Simulation summary

Q: What does r²SCAN give for Zr$_4$VCr$_3$Ge$_4$ (space group C2/m, #12) (remark: doubtful: two programs disagree under PBEsol)?
A: The maximum site-projected spin moment is 3.171 Bohr magnetons.